DFT results

1. monoclinic FeCo4Sn in C2/m, No. 12: TM N(E) within ~0.2 eV of EF 0.974 states/eV per atom, spin polarisation near the Fermi level -60.74 %, largest on-site spin moment 2.470 Bohr magnetons
2. hexagonal Ni2Ge in P6_3/mmc, No. 194, +0.8% uniaxial deformation along [11-20]: v2-sregTM N(E) within ~0.2 eV of EF 0.605 states/eV per atom
3. trigonal TlPtSbO6 in P312, No. 149: GGA-PBEsol N(E) within ~0.2 eV of EF 0.152 states/eV per atom
4. Ru2V2CN3 in Cmmm: MVS N(E) within ~0.2 eV of EF 0.806 states/eV per atom
5. fluorite-type PtAl2 in Fm-3m, +2% uniaxial strain along [111], other dimensions held: DFT-LDA N(E) within ~0.2 eV of EF 0.395 states/eV per atom, average Fermi velocity 9.913 10⁵ m/s, energy relative to the unstrained structure 4.564 meV/atom, σ_uniaxial (tensile > 0) 4.062 GPa
6. Hf2RhCu3Al2 in P3m1: optB88-vdW N(E) within ~0.2 eV of EF 0.516 states/eV per atom
7. YZr2Au4Zn in R-3m: TM N(E) within ~0.2 eV of EF 0.721 states/eV per atom
8. trigonal WPtS3Se in P3m1, No. 156: HSE N(E) within ~0.2 eV of EF 0.121 states/eV per atom
9. tetragonal HfTa2Ge2 in P4/mbm, No. 127, -2% uniaxial deformation along [110]: HSE N(E) within ~0.2 eV of EF 0.175 states/eV per atom
10. trigonal Co2PtAl3 in P3m1, No. 156: DFT-LDA N(E) within ~0.2 eV of EF 0.799 states/eV per atom, spin polarisation near the Fermi level -45.54 %, largest on-site spin moment 1.757 Bohr magnetons, magnetocrystalline anisotropy energy (MAE, easy axis positive) 0.042 meV/atom, magneto-crystalline anisotropy energy (MAE) per volume (positive values favour an easy axis) 0.495 MJ/m³, orbital moment of the most magnetic element 0.104 Bohr magnetons
11. trigonal GaAlNSb in P3m1, No. 156: HSE N(E) within ~0.2 eV of EF 0.298 states/eV per atom
12. orthorhombic Ti3Rh2Cu2Al in Pmm2, No. 25, biaxial ε∥ = +1.6%, (001) plane: GGA-PBEsol N(E) within ~0.2 eV of EF 0.919 states/eV per atom, energy relative to the unstrained structure 1.062 meV/atom, mean biaxial stress (tension positive) 0.929 GPa
13. TaTiWMo5 in I4mm: HSE N(E) within ~0.2 eV of EF 0.446 states/eV per atom
14. monoclinic Co3PtCu4 in P2/m, No. 10, biaxial ε∥ = -0.8%, (001) plane: r²SCAN N(E) within ~0.2 eV of EF 0.620 states/eV per atom, spin polarisation near the Fermi level -54.00 %, largest on-site spin moment 1.968 Bohr magnetons, energy relative to the unstrained structure 0.737 meV/atom, mean biaxial stress (tension positive) -1.003 GPa
15. orthorhombic IrCu2Al4 in Cmmm, No. 65, 4.5 GPa: AM05 N(E) within ~0.2 eV of EF 0.242 states/eV per atom
16. orthorhombic Ti3Ga3Al2 in Pmmm, No. 47: HSEsol N(E) within ~0.2 eV of EF 0.384 states/eV per atom, Voigt–Reuss–Hill shear modulus 89.17 GPa, Young's modulus (Voigt–Reuss–Hill average) 216.6 GPa, ν_VRH 0.215, polycrystalline longitudinal elastic wave velocity vl 6.647 km s⁻¹, transverse sound velocity vt of the polycrystalline aggregate 4.007 km s⁻¹
17. tetragonal HfFeAl5 in P4/mmm, No. 123, biaxial ε∥ = -3.6%, (110) plane: r²SCAN (remark: doubtful: the average over energy may be far from the value at the Fermi level itself, and can even change the other way) N(E) within ~0.2 eV of EF 0.345 states/eV per atom
18. cubic CoRu2Sb in Fm-3m, No. 225: rVV10 N(E) within ~0.2 eV of EF 1.078 states/eV per atom, average Fermi velocity 2.122 10⁵ m/s, spin polarisation near the Fermi level -19.63 %, largest on-site spin moment 1.772 Bohr magnetons, magnetocrystalline anisotropy energy (MAE, easy axis positive) 0.000 meV/atom, magneto-crystalline anisotropy energy (MAE) per volume (positive values favour an easy axis) 0.000 MJ/m³
19. TaV5Rh2 in P-4m2, -2% biaxial strain in the (001) plane: r²SCAN (remark: doubtful: the average over energy may be far from the value at the Fermi level itself, and can even change the other way) N(E) within ~0.2 eV of EF 0.725 states/eV per atom
20. FeSi in Pm-3m, -0.5% uniaxial strain along [001]: DFT-LDA N(E) within ~0.2 eV of EF 0.370 states/eV per atom, energy relative to the unstrained structure 0.360 meV/atom, σ_uniaxial (tensile > 0) -2.224 GPa
21. tetragonal Sr2MgPd4Sb3 in P-4m2, No. 115: DFT-LDA N(E) within ~0.2 eV of EF 0.415 states/eV per atom
22. tetragonal PtPd6Cu in P4/mmm, No. 123, at the lattice parameters of PtPd6Au: r²SCAN N(E) within ~0.2 eV of EF 1.729 states/eV per atom
23. tetragonal TaO in P4/nmm, No. 129: PBEsol+U N(E) within ~0.2 eV of EF 0.633 states/eV per atom, average Fermi velocity 3.870 10⁵ m/s
24. cubic NpPt2 in Fd-3m, No. 227: HSE12s N(E) within ~0.2 eV of EF 0.236 states/eV per atom, spin polarisation near the Fermi level 21.78 %, largest on-site spin moment 3.827 Bohr magnetons
25. tetragonal Au4InSn2Sb in I4/mmm, No. 139: HSE N(E) within ~0.2 eV of EF 0.403 states/eV per atom
26. Zn2GaMg in Pmma, +2% uniaxial strain along [001]: r²SCAN N(E) within ~0.2 eV of EF 0.301 states/eV per atom, energy relative to the unstrained structure 2.216 meV/atom, σ_uniaxial (tensile > 0) 2.251 GPa
27. hcp Ru, biaxial ε∥ = +1.6%, (0001) plane: HSE N(E) within ~0.2 eV of EF 0.587 states/eV per atom, average Fermi velocity 9.017 10⁵ m/s, energy relative to the unstrained structure 14.39 meV/atom, mean biaxial stress (tension positive) 11.25 GPa
28. orthorhombic TaMoIr2Co4 in Cmmm, No. 65, +1.5% uniaxial deformation along [001]: GGA-PBEsol N(E) within ~0.2 eV of EF 0.793 states/eV per atom, spin polarisation near the Fermi level 9.92 %, largest on-site spin moment 0.272 Bohr magnetons, energy relative to the unstrained structure 2.669 meV/atom, σ_uniaxial (tensile > 0) 4.678 GPa
29. trigonal Ti4W5 in P-3m1, No. 164: TM N(E) within ~0.2 eV of EF 1.249 states/eV per atom
30. tetragonal Mg3MnN2O in P4/mmm, No. 123: r2SCAN+SOC N(E) within ~0.2 eV of EF 0.218 states/eV per atom, largest on-site spin moment 3.331 Bohr magnetons, highest atom-resolved orbital moment mL in absolute value 0.003 Bohr magnetons
31. orthorhombic Ag2Te3 in Immm, No. 71: rev-vdW-DF2 N(E) within ~0.2 eV of EF 0.301 states/eV per atom
32. orthorhombic In4AlPBi4 in Imm2, No. 44, at the lattice parameters of In4AlPSb4: r²SCAN N(E) within ~0.2 eV of EF 0.048 states/eV per atom